{"formula": "pristine RuAl(110)", "case": "ordered monolayer of the carboxylic acid C12H24O3 (R-COOH → RCOO* + ½ H2, R = 11-hydroxyundecyl), coverage 5.32 molecules nm⁻², 2 per surface cell", "xc": "optB88-vdW on rev-vdW-DF2 geometries", "remark": "not checked against measurements; r2SCAN+rVV10's magnetism here may be an artefact", "reaction energy per molecule (from the uncoated surface and the gas, negative if favourable) [eV]": -2.98}
{"formula": "amorphous In-Ga-Zn oxide (In:Ga:Zn = 4:1:1)", "case": "O atom (neighbours Ga at 1.94 Å (which has 3 O), In at 2.05 Å (4 O), In at 2.30 Å (6 O), In at 2.33 Å (6 O); 3.17 Å from the defect) at an O vacancy holding one H (charge -1; as H on metal; the missing O was bonded to 2 In, 1 Ga and 1 Zn; nearest metals In at 1.7 Å, Ga at 1.8 Å, Zn at 2.3 Å, In at 2.5 Å and Zn at 3.8 Å)", "xc": "HSE06 on r2SCAN geometries", "remark": "such values missed their lab check; a learned potential made the glass; metals trap two of the electrons, and in HSE06 such forms are almost never as stable as charge +1", "quadrupole coupling C_Q of ¹⁷O [MHz]": -5.17, "field-gradient asymmetry η": 0.41}
{"formula": "Mo2C", "sg": "Pbcn", "case": "dissolved Y, rich limits set by the pure elements or spontaneous vacancies, ignoring other compounds", "xc": "DFT (r2SCAN)", "remark": "this method missed its lab check", "equilibrium activation energy of diffusion by Mo vacancies, from its most stable site (Mo-rich) [eV]": 4.85, "equilibrium activation energy of diffusion by Mo vacancies, from its most stable site (C-rich) [eV]": 4.60}
{"formula": "AlH(CH₂CHCH₂)* dissociation to AlH* + CH₂CHCH₂* on NiAl(100)-Al", "xc": "rev-vdW-DF2", "remark": "this method puts whole depositions too far uphill", "reaction energy (each species adsorbed separately) [eV]": -0.72}
{"formula": "aqueous Ga-O scission with the HF/H₃O⁺ pair as the etchant (GaCl₂(H₂O)-OGa(OH)₂(H₂O) cluster for Ga₂O₃)", "case": "explicit solvation by 3 extra waters, 1 molar etchant in preassociated form, bond from metal to entering group formed first", "xc": "ωB97M-V/SMD//B3LYP-D4", "remark": "this method missed its lab check; the change with temperature is unreliable; rough, as its top isn't a saddle; the metal has fewer neighbors than in many solids, so may react far more easily than its film; the metal may hold too few waters; ωB97M-V's barriers on metals are below measured ones; forms with a further bridge, which can be much lower, were left out", "Gibbs energy barrier at 80 °C (largest rise from the reactants or any minimum reached first) [kJ/mol]": 25.5, "log10 of the Eyring rate per bond in s⁻¹ (80 °C, 1 mol/L of preassociated etchant)": 9.1}
{"formula": "amorphous Si₂N₂O terminated with 1.7 NH₂, 3.4 OH and 3.4 NH per nm²", "case": "Cl atom (bonded to Al; accepting 2 H bonds from O) of intact adsorbed AlMe2Cl, adsorbed at a surface density of 0.85 × 10¹⁴ per cm²", "xc": "r2SCAN+rVV10", "remark": "one small patch, and a learned potential made the glass; the surface is metastable, as it has a lower form", "bond length Cl-Al [Å]": 2.21, "shortest hydrogen-bond length from H to its acceptor (accepted from O) [Å]": 2.09, "height above the adsorbate-free surface's top heavy atom [Å]": 1.0}
{"formula": "silicon–fluorine bond cleavage in Si(OH)₃-F by H₃PO₄ under aqueous conditions", "case": "1 M etchant, 3 more waters treated explicitly, associative channel", "xc": "LC-ωPBE-D3(BJ)/SMD//B3LYP-D4", "remark": "this method missed its lab check", "Gibbs energy of the intermediate relative to the separated reactants (adduct, 25 °C) [kJ/mol]": 19.1}
{"formula": "Al₀.₂₅Ga₀.₇₅N/Si₃N₄ heterostructure formed on the polar surfaces of Al₀.₂₅Ga₀.₇₅N", "case": "Al atom (bonded to 4 N at 1.88 to 1.91 Å; 4.5 Å from the defect's centre; 5.8 Å into the Al0.25Ga0.75N from the interface at the metal face (0001) of Al0.25Ga0.75N) at interstitial H (charge +1; 3.9 Å into the Al0.25Ga0.75N from the interface at the metal face (0001) of Al0.25Ga0.75N) in a stack", "xc": "r2SCAN ΔSCF on HSE06 geometries", "remark": "atoms' shifts narrowly missed their lab check; one small model of the interface; the frozen core made Al's shifts 12% off in test molecules", "core-level Al 2p binding-energy shift (relative to the same atom without the defect) [eV]": 0.26}
{"formula": "β-Si3N4(0001) with 6.0 F and 6.0 NH per nm²", "case": "ligand transfer F* + SiHCl(CH3)2 → Cl* + SiHF(CH3)2, which hands Cl to a top Si atom (originally bonded to 3 N and 1 F), 1.50 nm² cell", "xc": "transition-state theory on rev-vdW-DF2//r2SCAN+rVV10", "remark": "r2SCAN+rVV10 missed its lab check on barriers", "log10 of the rate of crossing the barrier in s⁻¹ (from the gas at 1 Torr, per free site, 150 °C)": -21.7, "log10 of the rate of crossing the barrier in s⁻¹ (from the gas at 1 Torr, per free site, 250 °C)": -17.5, "log10 of the rate of crossing the barrier in s⁻¹ (from the gas at 1 Torr, per free site, 350 °C)": -14.7, "log10 of the rate constant of crossing the barrier in s⁻¹ (from the adsorbed state, 150 °C)": -14.1, "log10 of the rate constant of crossing the barrier in s⁻¹ (from the adsorbed state, 250 °C)": -9.1, "log10 of the rate constant of crossing the barrier in s⁻¹ (from the adsorbed state, 350 °C)": -5.7}
{"formula": "layered hexagonal Al₀.₆₇Sc₀.₃₃N doped with 16.7 cat% Y, held flat", "case": "0% biaxial strain relative to the wurtzite phase's (0001) plane, one Al₂₄Sc₁₆Y₈N₄₈ SQS cell", "xc": "DFT-LDA", "remark": "not checked against measurements", "lattice constant a [Å]": 3.392, "lattice constant c [Å]": 4.540}
{"formula": "H₂* → 2 H* on Al/Rh-terminated RhAl(110) with 8.9 CH₃ per nm² preadsorbed", "case": "supercell area of 1.01 nm²", "xc": "rev-vdW-DF2", "remark": "getting through the layer probably has a higher barrier", "H-H distance in the transition state (breaking bond) [Å]": 1.20, "magnitude of the transition state's imaginary frequency (rigid slab) [cm-1]": 747, "net Bader charge on the adsorbate in the transition state [e]": -0.11, "zero-point correction to the forward barrier [eV]": 0.04}
{"formula": "zirconium(III) nitride (ZrN)", "sg": "Fm-3m", "case": "interstitial oxygen (Oᵢ), in equilibrium with O₂ at 1 bar, compound phases excluded", "xc": "PBEsol on rescaled r2SCAN geometries", "remark": "not checked against measurements", "log10 of the solubility in O atoms per host atom (400 °C)": -2.6, "log10 of the solubility in O atoms per host atom (800 °C)": -3.5}
{"formula": "aqueous cleavage of the Si-H bond of SiH-H on an edge of a ten-atom cage cut from silicon and capped with H, as on a (100) face (a cluster model of silicon) by OH⁻ with N(CH3)4⁺", "case": "3 more waters included explicitly, 1 mol dm⁻³ etchant with its components already associated, proceeds associatively", "xc": "ωB97M-V/SMD//B3LYP-D4", "remark": "this method missed its lab check; B3LYP-D4 and ωB97M-V disagree, so the saddle may be misplaced", "gas-phase electronic part of the Gibbs energy barrier at 25 °C [kJ/mol]": -70.7, "continuum solvation part of the Gibbs energy barrier at 25 °C [kJ/mol]": 59.3, "zero-point part of the Gibbs energy barrier at 25 °C [kJ/mol]": 3.6, "thermal enthalpy part of the Gibbs energy barrier at 25 °C [kJ/mol]": -0.6, "entropic (-TΔS) part of the Gibbs energy barrier at 25 °C [kJ/mol]": 59.4}
{"formula": "3C-carborundum", "sg": "F-43m", "case": "substitutional platinum on the silicon site (Pt_{Si}), 3C polytype, charge 0, spin 1, about Cs symmetry, nucleus: C with 3 Si at 1.84 to 1.88 Å and 1 Pt at 2.05 Å, 2.05 Å from the atom with the most spin", "xc": "DD-PBE0 on HSE06 geometries", "remark": "the ground state is unsure", "isotropic ¹³C hyperfine coupling a [MHz]": 8.83, "axial ¹³C hyperfine coupling b (A∥ = a + 2b) [MHz]": 8.16, "net spin on the atom (in its Voronoi cell) [electrons]": 0.205}
{"formula": "Si₃H₈* → SiH₃SiH₂* + SiH₃* on Cp-precovered (1.9 nm⁻²) Ni/Si-terminated NiSi(111)", "case": "supercell area of 1.54 nm²", "xc": "optB88-vdW//rev-vdW-DF2", "remark": "the same calculation in rev-vdW-DF2 missed its lab check on clean surfaces' barriers; the clean surface's cell may differ in width", "energy of the transition state less that on the clean surface, both relative to the gas [eV]": 0.05}
{"formula": "elemental silicon-I", "case": "platinum–oxygen complex (Pt_{Si}–Oᵢ), total spin moment of 1 μB in the +1 charge state and 0 μB in the 0 charge state", "xc": "HISS", "remark": "such values missed their lab check", "emission width at 0 K (electron capture at charge +1) [eV]": 0.13}
{"formula": "Rh(CH2CHCHCH2)Cp adsorbed on Rh(111) precovered with 7.6 CO per nm²", "case": "supercell area of 1.57 nm²", "xc": "RPBE//rev-vdW-DF2", "remark": "the same calculation in rev-vdW-DF2 missed its lab check on clean surfaces", "formation energy (against Rh(CH2CHCHCH2)Cp(g)) [eV]": 1.17, "change in adsorption energy from the clean surface (positive if weaker) [eV]": 1.74}
{"formula": "SiH3(NiPr2) adsorbed on fluorinated bixbyite In2O3(111), with 3.4 bridging F per nm²", "case": "coverage 0.56 per nm², reacted: its Si on 2 O, rearranged, and in the adsorbate 1 Si-H bond opened and 1 N-H bond formed, and in the surface 1 In-F and 1 In-O bonds opened", "xc": "r2SCAN+rVV10", "remark": "not checked against measurements; electrons probably enter the slab's conduction band, so it's sensitive to the cell and method; other products may be lower", "reactive adsorption energy from the gas (negative if exothermic) [eV]": -2.23}
{"formula": "amorphous In-Ga-Zn-O (In:Ga:Zn = 2:3:1)", "case": "Ga atom (neighbours O at 1.81, 1.83, 1.87 and 1.88 Å; nearest metal In at 2.93 Å; 3.88 Å from the defect) at interstitial H (charge +1; as a hydroxyl; nearest metals Ga at 2.3 Å, Ga at 2.6 Å, In at 2.6 Å, In at 3.0 Å and Ga at 3.0 Å)", "xc": "HSE06 on r2SCAN geometries", "remark": "such values missed their lab check; a learned potential made the glass", "quadrupole coupling C_Q of ⁷¹Ga [MHz]": -24.5, "field-gradient asymmetry η": 0.46}
{"formula": "wurtzite gallium mononitride", "sg": "P6₃mc", "case": "beryllium–magnesium complex (Be_{Ga}–Mg_{Ga}), charge -1, spin 1/2, about C1 symmetry, nucleus: N with 1 Be at 1.83 Å and 3 Ga at 1.94 to 1.96 Å, 2.79 Å from the atom with the most spin", "xc": "hybrid DFT (HSE06)", "isotropic ¹⁴N hyperfine coupling a [MHz]": 13.6, "axial ¹⁴N hyperfine coupling b (A∥ = a + 2b) [MHz]": 5.52, "net spin on the atom (in its Voronoi cell) [electrons]": 0.105, "net s spin on the atom (in its PAW sphere) [electrons]": 0.006, "net p spin on the atom (in its PAW sphere) [electrons]": 0.076}
{"formula": "hydroxylated monoclinic HfO2(-111), with 2.3 terminal OH and 2.3 bridging OH per nm²", "case": "reaction O-H* + O-Zr(NMe2)3* → (O)2Zr(NMe2)2* + HNMe2 (later ligand exchange; following O-H* + Zr(NMe2)4 → O-Zr(NMe2)3* + HNMe2; the grafted Zr is bonded to two O of the surface), 1.31 nm² cell", "xc": "HSE06-D3(BJ)//r2SCAN+rVV10", "remark": "not checked against measurements; other bonds change too", "reaction energy (to the separated products) [eV]": 1.96, "reaction energy (to the adsorbed products, before desorption) [eV]": 0.47, "desorption energy of the gaseous product [eV]": 1.48}
{"formula": "(-111) HfF₄", "case": "reaction HfCl* + F* + SiCl4(g) → HfCl2* + SiFCl3(g) at a top Hf atom (originally bonded to 6 F), 1.78 nm² supercell", "xc": "ωB97M-V//r2SCAN+rVV10", "remark": "not checked against measurements", "reaction energy of the ligand's uptake [eV]": -0.32}
{"formula": "ZrO₂(-111) (monoclinic, hydroxylated, bridging OH at 4.5 nm⁻²)", "case": "C atom (in C6H17HfN2O; bonded to 3 H and N; one of 2 alike) of the adsorbed product of the step O-Hf(NEtMe)3* + H2O → O-Hf(NEtMe)2(OH)* + HNEtMe (earlier: Hf(NEtMe)4 binds at O-H and loses NEtMe as HNEtMe), adsorbed at a surface density of 0.75 × 10¹⁴ per cm²", "xc": "r2SCAN on r2SCAN+rVV10 geometries", "remark": "the product may have lower forms", "Bader charge of C (ground state) [e]": 0.41, "Bader charge of C (with the core hole, counting its charge) [e]": -0.74, "adsorbate's gain of Bader electrons with the core hole (which overstates the charge transfer)": 0.17, "range of the initial-state C 1s shifts over the like atoms (highest less lowest) [eV]": 0.07}
{"formula": "Zn impurity at the fcc-Cu Σ13(431)[-111] STGB", "case": "solute coverage of one atom per 0.98 nm²", "xc": "DFT (r2SCAN)", "remark": "not checked against measurements", "free-surface segregation energy from a substitutional site in bulk Cu (negative if bound) (solute left where the cleavage finds it) [eV]": -0.25}